Simulation summary

According to HSE06+BSE, F3HLi4 (Pm-3m, #221) (-0.75% [111] uniaxial strain) has an EB of the lowest-lying direct exciton of 1.668 eV, a photon energy of the first optically allowed exciton resonance of 6.994 eV and a n(589 nm) with excitonic effects of 1.597. At the HSE06+BSE level, KO2Yb (R-3m, #166) (at the lattice parameters of RbYbO2) shows an EB of the lowest-lying direct exciton of 0.575 eV, a photon energy of the first optically allowed exciton resonance of 4.438 eV and a n(589 nm) with excitonic effects of 1.924.